Calculated properties

formula  system  method  remark  minimum bond distance r_min(Si–N) [Å]  maximum Si–N bond length [Å]  length of the Si-N bond to the adsorbed species [Å]
beta-Si3N4 (10-10) (clean surface)  surface Si atom (bonded to 3 N, and to N of the adsorbate; 0.4 Å above the adsorbate-free surface's top heavy atom; one of 2 alike) beside intact adsorbed Hf(NMe2)4, adsorbate coverage of 0.76 per nm²  r²SCAN+rVV10  at best metastable, as a reacted form is lower; a bond of the surface opens  1.67  1.75  1.85